Computed values

1. ScGe2 [Cmcm], substitutional gallium impurity at the germanium site (GaGe) (next to 2 Ge and 6 Sc), sublattice concentration 1/36: HSE06 substitution energy 0.3 eV